DFT results

Crystal & Space group & Method & Result & lab value \\
\hline
BeSrI$_4$ & #14 & r2SCAN+rVV10 & mass density 4.57 g/cm3; energy above the convex hull of competing phases 11 meV per atom; atomisation energy per atom 3.23 eV atom⁻¹ & - \\
tetragonal niobium oxyphosphate & - & DFT (r2SCAN) & mass density 4.00 g/cm3; energy above the convex hull of competing phases -37 meV per atom; atomisation energy per atom 6.12 eV atom⁻¹ & - \\
InCdAsS & #160 & r2SCAN+rVV10 & mass density 5.20 g/cm3; energy above the convex hull of competing phases 20 meV per atom; atomisation energy per atom 3.08 eV atom⁻¹ & - \\
Zn$_3$SeO$_4$F$_4$ & #10 & r2SCAN+rVV10 & mass density 5.38 g/cm3; atomisation energy per atom 3.62 eV atom⁻¹ & - \\
Ba2Ga6Sn9Sb2 & F-43m & r2SCAN+rVV10 & mass density 5.54 g/cm3; energy above the convex hull of competing phases 22 meV per atom; atomisation energy per atom 3.42 eV atom⁻¹ & - \\
hafnium oxide & #61 & DFT (r2SCAN) & mass density 10.09 g/cm3; energy above the convex hull of competing phases 5 meV per atom; atomisation energy per atom 7.81 eV atom⁻¹ & HfO2 (phase not stated): density 10.108 g/cm³ (X-ray diffraction), cohesive energy 7.98 eV per atom (atomization enthalpy at 298 K, from measured heats, thermochemical cycle) \\
Be$_2$SiC$_2$ & #73 & DFT (r2SCAN) & mass density 2.79 g/cm3; atomisation energy per atom 5.60 eV atom⁻¹ & - \\
ordered Mg$_{0.5}$Cd$_{0.5}$BeTe$_2$ & #7 & DFT (r2SCAN) & mass density 4.93 g/cm3; energy above the convex hull of competing phases 30 meV per atom; atomisation energy per atom 3.04 eV atom⁻¹ & - \\
Co$_3$As & #225 & DFT (r2SCAN) & mass density 9.09 g/cm3; energy above the convex hull of competing phases 171 meV per atom; atomisation energy per atom 4.19 eV atom⁻¹; density of states at the Fermi energy 0.50 per eV per atom & - \\
Ca6ZrO8 & Fm-3m & DFT (r2SCAN) & mass density 3.52 g/cm3; energy above the convex hull of competing phases 16 meV per atom; atomisation energy per atom 6.06 eV atom⁻¹ & - \\
ordered CsGa$_{0.5}$Al$_{0.5}$Se$_2$ & #15 & DFT (r2SCAN) & mass density 4.36 g/cm3; energy above the convex hull of competing phases 6 meV per atom; atomisation energy per atom 3.52 eV atom⁻¹ & - \\
Ti$_{12}$Zn$_8$N$_9$ & #2 & DFT (r2SCAN) & mass density 5.96 g/cm3; energy above the convex hull of competing phases 15 meV per atom; atomisation energy per atom 5.12 eV atom⁻¹; density of states at the Fermi energy 0.39 per eV per atom & - \\
yttrium metaborate & #1 & DFT (r2SCAN) & mass density 3.15 g/cm3; energy above the convex hull of competing phases 35 meV per atom; atomisation energy per atom 6.91 eV atom⁻¹ & - \\
RuTi$_2$O$_6$ & #65 & DFT (r2SCAN) & mass density 5.15 g/cm3; energy above the convex hull of competing phases 33 meV per atom; atomisation energy per atom 6.22 eV atom⁻¹; density of states at the Fermi energy 0.22 per eV per atom & - \\
Al$_3$Co$_4$Y$_4$Lu & #6 & DFT (r2SCAN) & mass density 6.05 g/cm3; energy above the convex hull of competing phases 62 meV per atom; atomisation energy per atom 4.48 eV atom⁻¹; density of states at the Fermi energy 0.54 per eV per atom & - \\
Cd$_2$TaHf$_3$B$_6$ & #156 & DFT (r2SCAN) & mass density 11.13 g/cm3; energy above the convex hull of competing phases 89 meV per atom; atomisation energy per atom 6.26 eV atom⁻¹; density of states at the Fermi energy 0.22 per eV per atom & - \\
Sr$_3$TeS$_2$ & #164 & r2SCAN+rVV10 & mass density 4.16 g/cm3; energy above the convex hull of competing phases 37 meV per atom; atomisation energy per atom 4.72 eV atom⁻¹ & - \\
InIrSi$_3$P$_4$ & #1 & DFT (r2SCAN) & mass density 5.28 g/cm3; energy above the convex hull of competing phases 100 meV per atom; atomisation energy per atom 4.52 eV atom⁻¹ & - \\
Au$_4$Li$_3$ & #148 & DFT (r2SCAN) & mass density 12.46 g/cm3; energy above the convex hull of competing phases 12 meV per atom; atomisation energy per atom 3.11 eV atom⁻¹; density of states at the Fermi energy 0.20 per eV per atom & - \\
manganese(III) oxide & #148 & r2SCAN+U & mass density 5.11 g/cm3; energy above the convex hull of competing phases 29 meV per atom & Mn2O3 (phase not stated): density 4.89 g/cm³ (298 K) \\
AuNiCa$_2$ & #38 & DFT (r2SCAN) & mass density 5.93 g/cm3; energy above the convex hull of competing phases 74 meV per atom; atomisation energy per atom 3.50 eV atom⁻¹; density of states at the Fermi energy 0.39 per eV per atom & - \\
B$_{37}$N$_{35}$ & #8 & DFT (r2SCAN) & mass density 2.18 g/cm3; energy above the convex hull of competing phases 62 meV per atom; atomisation energy per atom 6.79 eV atom⁻¹ & - \\
Bi$_{17}$Se$_2$ & #166 & r2SCAN+rVV10 & mass density 9.51 g/cm3; energy above the convex hull of competing phases 14 meV per atom; atomisation energy per atom 2.63 eV atom⁻¹; density of states at the Fermi energy 0.22 per eV per atom & - \\
Au$_2$TaTi$_2$N$_2$ & #194 & DFT (r2SCAN) & mass density 12.55 g/cm3; energy above the convex hull of competing phases 144 meV per atom; atomisation energy per atom 5.84 eV atom⁻¹; density of states at the Fermi energy 0.81 per eV per atom & - \\
ScMn$_4$N$_5$ & #71 & DFT (r2SCAN) & mass density 5.76 g/cm3; energy above the convex hull of competing phases 31 meV per atom; atomisation energy per atom 4.96 eV atom⁻¹; density of states at the Fermi energy 0.34 per eV per atom & - \\
Co4ZnB4 & Immm & DFT (r2SCAN) & mass density 7.50 g/cm3; energy above the convex hull of competing phases 62 meV per atom; atomisation energy per atom 5.21 eV atom⁻¹; density of states at the Fermi energy 0.30 per eV per atom & - \\
MgNiIr5CdB2 & P2/m & DFT (r2SCAN) & mass density 14.99 g/cm3; energy above the convex hull of competing phases 29 meV per atom; atomisation energy per atom 5.81 eV atom⁻¹; density of states at the Fermi energy 0.40 per eV per atom & - \\
Nb$_7$CuS$_{16}$ & #13 & r2SCAN+rVV10 & mass density 4.39 g/cm3; energy above the convex hull of competing phases 58 meV per atom; atomisation energy per atom 5.26 eV atom⁻¹; density of states at the Fermi energy 0.22 per eV per atom & - \\
copper(I) sulfide & #214 & DFT (r2SCAN) & mass density 6.28 g/cm3; energy above the convex hull of competing phases 78 meV per atom; atomisation energy per atom 3.72 eV atom⁻¹ & Cu2S (phase not stated): cohesive energy 3.55 eV per atom (heats of formation); Cu2S (rhombic, P21/c): density 5.6 g/cm³ (288 to 298 K) \\
CdZnSn2As4 & I-4 & r2SCAN+rVV10 & mass density 5.61 g/cm3; energy above the convex hull of competing phases 6 meV per atom; atomisation energy per atom 2.98 eV atom⁻¹ & - \\
CuYO$_2$ & #139 & r2SCAN+U & mass density 4.80 g/cm3; energy above the convex hull of competing phases 291 meV per atom & - \\
La2NdAlBr3 & P4/mmm & r2SCAN+rVV10 & mass density 5.05 g/cm3; energy above the convex hull of competing phases 10 meV per atom; density of states at the Fermi energy 0.21 per eV per atom & - \\